According to r²SCAN, a Sr<sub>Si</sub> center in HfSiO<sub>4</sub> (hafnium(IV) silicate) (space group I4<sub>1</sub>/amd, #141) (remark: this charge state isn't settled) has a distance from the Sr atom to its nearest neighbour, O (charge +1) of 2.25 Å, a displacement of the Sr atom from the lattice site (charge +1) of 0.82 Å, a distance from the Sr atom to its nearest neighbour, O (charge 0) of 2.19 Å, a displacement of the Sr atom from the lattice site (charge 0) of 0.80 Å, a distance from the Sr atom to its nearest neighbour, O (charge -1) of 2.15 Å and a displacement of the Sr atom from the lattice site (charge -1) of 0.79 Å.